DFT results

Crystal & Symmetry & Functional & Result \\
\hline
K$_{2}$Pa$_{2}$NpSe$_{6}$ & C2/m & r²SCAN+rVV10 & mean Bader charge on potassium atoms 0.81 e; mean Bader charge on protactinium atoms 2.00 e; mean Bader charge on neptunium atoms 1.80 e; mean Bader charge on selenium atoms -1.24 e \\
C$_{9}$H$_{18}$O$_{5}$ & P2$_{1}$ & r²SCAN+rVV10 & mean Bader charge on carbon atoms 0.29 e; mean Bader charge on hydrogen atoms 0.18 e; mean Bader charge on oxygen atoms -1.19 e \\
AuSn & Pnma & DFT (r2SCAN) & mean Bader charge on gold atoms -0.71 e; mean Bader charge on tin atoms 0.71 e \\
RbSrCrF$_{6}$ & Imma & r²SCAN+U & mean Bader charge on rubidium atoms 0.93 e; mean Bader charge on strontium atoms 1.73 e; mean Bader charge on chromium atoms 2.05 e; mean Bader charge on fluorine atoms -0.78 e \\
SmCH & C2/m & DFT (r2SCAN) & mean Bader charge on samarium atoms 1.76 e; mean Bader charge on carbon atoms -1.02 e; mean Bader charge on hydrogen atoms -0.74 e \\
TaV$_{6}$Ru$_{5}$ & Immm & DFT (r2SCAN) & mean Bader charge on tantalum atoms 0.10 e; mean Bader charge on vanadium atoms 0.99 e; mean Bader charge on ruthenium atoms -1.20 e \\
ZnBeSe$_{2}$ & Pmn2$_{1}$ & DFT (r2SCAN) & mean Bader charge on zinc atoms 0.83 e; mean Bader charge on beryllium atoms 1.64 e; mean Bader charge on selenium atoms -1.23 e \\
MoPt$_{2}$ & I4/mmm & DFT (r2SCAN) & mean Bader charge on molybdenum atoms 0.97 e; mean Bader charge on platinum atoms -0.48 e \\
LiLaF$_{4}$ & I4$_{1}$/a & DFT (r2SCAN) & mean Bader charge on lithium atoms 0.92 e; mean Bader charge on lanthanum atoms 2.38 e; mean Bader charge on fluorine atoms -0.82 e \\
TiV$_{4}$Mo & F$\bar{4}$3m & DFT (r2SCAN) & mean Bader charge on titanium atoms 1.26 e; mean Bader charge on vanadium atoms -0.12 e; mean Bader charge on molybdenum atoms -0.78 e \\
FeNiAs & P4/nmm & DFT (r2SCAN) & mean Bader charge on iron atoms 0.42 e; mean Bader charge on nickel atoms 0.05 e; mean Bader charge on arsenic atoms -0.47 e \\
BaAu$_{3}$Sn & P4/nmm & DFT (r2SCAN) & mean Bader charge on barium atoms 1.40 e; mean Bader charge on gold atoms -0.60 e; mean Bader charge on tin atoms 0.41 e \\
Rh$_{2}$Pd$_{2}$Pt & Cmcm & DFT (r2SCAN) & mean Bader charge on rhodium atoms 0.14 e; mean Bader charge on palladium atoms 0.00 e; mean Bader charge on platinum atoms -0.27 e \\
Ag$_{2}$Cu$_{2}$Cl$_{7}$ & P$\bar{1}$ & r²SCAN+U+rVV10 & mean Bader charge on silver atoms 0.76 e; mean Bader charge on copper atoms 0.98 e; mean Bader charge on chlorine atoms -0.50 e \\
Zr$_{3}$C$_{2}$N & C2/c & DFT (r2SCAN) & mean Bader charge on zirconium atoms 2.03 e; mean Bader charge on carbon atoms -2.10 e; mean Bader charge on nitrogen atoms -1.89 e \\
CuMnNbS$_{4}$ & Imma & DFT (r2SCAN) & mean Bader charge on copper atoms 0.63 e; mean Bader charge on manganese atoms 1.31 e; mean Bader charge on niobium atoms 1.95 e; mean Bader charge on sulfur atoms -0.97 e \\
K$_{2}$TlNpO$_{5}$ & Immm & DFT (r2SCAN) & mean Bader charge on potassium atoms 0.85 e; mean Bader charge on thallium atoms 0.78 e; mean Bader charge on neptunium atoms 2.89 e; mean Bader charge on oxygen atoms -1.08 e \\
Au$_{2}$SbSe & R$\bar{3}$m & DFT (r2SCAN) & mean Bader charge on gold atoms -0.22 e; mean Bader charge on antimony atoms 0.75 e; mean Bader charge on selenium atoms -0.31 e \\
Cu$_{4}$Zn$_{3}$ & R$\bar{3}$ & DFT (r2SCAN) & mean Bader charge on copper atoms -0.14 e; mean Bader charge on zinc atoms 0.18 e \\
Sr$_{2}$Au$_{6}$GaSi & R$\bar{3}$m & DFT (r2SCAN) & mean Bader charge on strontium atoms 1.50 e; mean Bader charge on gold atoms -0.81 e; mean Bader charge on gallium atoms 0.59 e; mean Bader charge on silicon atoms 1.26 e \\
K8Au2O3 & C2/m & r²SCAN+rVV10 & mean Bader charge on potassium atoms 0.77 e; mean Bader charge on gold atoms -0.85 e; mean Bader charge on oxygen atoms -1.48 e \\
LaPdCu$_{4}$ & F$\bar{4}$3m & DFT (r2SCAN) & mean Bader charge on lanthanum atoms 1.40 e; mean Bader charge on palladium atoms -0.63 e; mean Bader charge on copper atoms -0.19 e \\
AcCuSb$_{2}$ & P4/nmm & r²SCAN+rVV10 & mean Bader charge on actinium atoms 1.68 e; mean Bader charge on copper atoms -0.08 e; mean Bader charge on antimony atoms -0.80 e \\
Tutton salt Rb$_{2}$Mg(SeO$_{4}$)$_{2}$·6H$_{2}$O & - & DFT (r2SCAN) & mean Bader charge on rubidium atoms 0.90 e; mean Bader charge on magnesium atoms 1.78 e; mean Bader charge on hydrogen atoms 0.64 e; mean Bader charge on selenium atoms 2.95 e; mean Bader charge on oxygen atoms -1.22 e \\
Zr5CS5 & C2/m & DFT (r2SCAN) & mean Bader charge on zirconium atoms 1.81 e; mean Bader charge on carbon atoms -2.25 e; mean Bader charge on sulfur atoms -1.36 e \\
C$_{16}$H$_{14}$O$_{4}$S$_{2}$ & P$\bar{1}$ & r²SCAN+rVV10 & mean Bader charge on carbon atoms 0.22 e; mean Bader charge on hydrogen atoms 0.07 e; mean Bader charge on oxygen atoms -1.19 e; mean Bader charge on sulfur atoms 0.09 e \\
Ba$_{2}$MgPd$_{3}$As$_{4}$ & P$\bar{4}$m2 & DFT (r2SCAN) & mean Bader charge on barium atoms 1.29 e; mean Bader charge on magnesium atoms 1.59 e; mean Bader charge on palladium atoms -0.41 e; mean Bader charge on arsenic atoms -0.74 e \\
MgCu$_{5}$Al$_{2}$ & I4$_{1}$/amd & DFT (r2SCAN) & mean Bader charge on magnesium atoms 1.59 e; mean Bader charge on copper atoms -0.81 e; mean Bader charge on aluminum atoms 1.24 e \\
Br8 Cs1 Tl2 W1 & #10 & r²SCAN+U+rVV10 & mean Bader charge on cesium atoms 0.85 e; mean Bader charge on thallium atoms 0.75 e; mean Bader charge on tungsten atoms 1.84 e; mean Bader charge on bromine atoms -0.52 e \\
La$_{2}$Pd$_{4}$As$_{3}$P & P$\bar{4}$m2 & DFT (r2SCAN) & mean Bader charge on lanthanum atoms 1.65 e; mean Bader charge on palladium atoms -0.40 e; mean Bader charge on arsenic atoms -0.41 e; mean Bader charge on phosphorus atoms -0.48 e \\
In$_{3}$SbS$_{2}$ & Pmn2$_{1}$ & r²SCAN+rVV10 & mean Bader charge on indium atoms 0.84 e; mean Bader charge on antimony atoms -0.44 e; mean Bader charge on sulfur atoms -1.04 e \\
TlAtBr$_{2}$ & R$\bar{3}$m & r²SCAN+rVV10 & mean Bader charge on thallium atoms 0.70 e; mean Bader charge on astatine atoms 0.32 e; mean Bader charge on bromine atoms -0.51 e \\